Simulation summary

- melt-quenched amorphous InGaZnO4 (quench rate 270 K/ps), Ga atom (bonded to 4 O; 3.93 Å from the defect) at an O vacancy (charge 0; the missing O was bonded to 2 In and 1 Zn; nearest metals Zn at 1.7 Å, In at 1.9 Å, In at 2.4 Å, Zn at 2.9 Å and Zn at 3.1 Å): r2SCAN (remark: such values missed their lab check; a learned potential made the glass) ⁷¹Ga QCC (C_Q) 13.9 MHz, η_Q 0.14